{"compound": "Mg4Te3Se", "space_group": "P63mc", "method": "PET-OMat-S (machine-learned potential)", "energy of mixing ΔE_mix (reference states: MgTe and MgSe, both in space group P63mc) [meV atom⁻¹]": 7.651}
{"compound": "hexagonal ordered MgTe0.25Se0.75", "space_group": "P63mc, No. 186", "method": "PBEsol+D3", "remark": "doubtful: it includes the strain energy of another functional's geometry", "energy of mixing ΔE_mix (reference states: MgTe and MgSe, both in space group P63mc) [meV atom⁻¹]": 8.045}
{"compound": "orthorhombic ordered MgTe0.5Se0.5", "space_group": "Pmc21, No. 26", "method": "MS2", "energy of mixing ΔE_mix (reference states: MgTe and MgSe, both in space group P63mc) [meV atom⁻¹]": 13.11}